DFT results

1. Li24CuZn7P4 (#156), (0001)-oriented surface: DFT-r2SCAN (remark: on the first side of (0001), next to Li) ΔE‡_diss(N2*, r²SCAN) 1.09 eV
2. Ra3H (#182), (10-10)-oriented surface: DFT-r2SCAN (remark: on the Ra2H side of (10−10), next to Ra) ΔE‡_diss(N2*, r²SCAN) 1.64 eV, r2SCAN final-state (FS) energy of N2 split into neighbouring adsorbates -2.05 eV